| Formula | Method | Result |
|---|---|---|
| the gas-phase ligand exchange TiH2F2 + SiH4 → TiH3F + SiH3F | ωB97X-D3(BJ) | d(Ti–H) of the new bond in the first product 1.69 Å; Mayer bond index for the Ti-H bond formed in the first product 0.97; Hirshfeld stockholder charge on the first product's titanium atom 0.62 e; distance between the newly bonded Si and F atoms in the second product 1.61 Å; MBO(Si–F) for the new bond in the second product 1.06; net charge on Si in the second product from Hirshfeld population analysis 0.43 e |
| the gas-phase protolysis TiH2F2 + H2 → TiH3F + HF | ωB97X-D3(BJ) | d(Ti–H) of the new bond in the first product 1.69 Å; Mayer bond index for the Ti-H bond formed in the first product 0.97; Hirshfeld stockholder charge on the first product's titanium atom 0.62 e; distance between the newly bonded H and F atoms in the second product 0.93 Å; MBO(H–F) for the new bond in the second product 0.97 |